Computed values

Within r²SCAN, Fe2Zn (space group Fd-3m) is found to have a density ρ of 7.45 g/cm3, an energy relative to competing phases of 248 meV per atom, an atomisation energy per atom of 3.37 eV/atom and a DOS at the Fermi level of 0.74 per eV per atom.
InKTe (space group P6$_3$/mmc) was studied in r²SCAN, where its ΔH$_f$ equals -0.6 eV/atom.